At the r²SCAN level, MgHgSnPbP4 in I-4 shows a ΔH_f of -0.12 eV/atom. At the LDA level, CaLaCuGa in F-43m shows a ΔH_f of -0.31 eV/atom.